KNOF2 (#62); r2SCAN+rVV10; ρ_calc 2.37 g/cc; energy above the lowest-energy combination of other phases -16 meV per atom; cohesive energy E_c 3.56 eV per atom
Ag3CsTe2(001) surface (#12); r2SCAN+rVV10; ionisation energy 2.35 eV
Fe2Sc2Te5 (Cmc21); r²SCAN; volume per atom 24.4 Å^3/atom
Zn2SrAs2 (#164), temperature: 300; Boltzmann equation in the hybrid HSE06; orientationally averaged κ_ph at T = 300 K from the BTE with HSE06 force constants 4.51 W/mK; lattice thermal conductivity along the least conductive direction at 300 K (BTE, HSE06) 3.32 W/mK; anisotropy factor κ_lat(max)/κ_lat(min) at T = 300 K from the BTE with the HSE06 hybrid functional 1.54; avg. phonon linewidth/frequency (300 K, BTE, HSE06) 2.01 %
1T-cobalt ditelluride; r2SCAN+rVV10; heat of formation -0.17 eV per atom [lab value: CoTe2 (Pnnm): formation enthalpy = -19.5 kcal/mol (measured at 603-723 K, corrected to 298 K with estimated heat capacity change, emf cell)]
Bi3Te4 (#166); r2SCAN+rVV10; magnetization M 0.00 μ_B/atom
ZrTa2C3 (Immm); r²SCAN; ρ(300 K) 19.6 micro-ohm cm
ErCs3S3 (#12); a thermal average over PBEsol's bands (fitted to HSE06's); conductivity effective mass of holes from the HSE06 band structure 4.704 mₑ